Computed values

AlGaCu2O4 (Pmma), neutral copper-on-gallium antisite, 32 atoms per supercell, pure elements as reference
functional: MACE-MPA-0 (machine-learned potential)
defect formation enthalpy ΔHf: 3.28 eV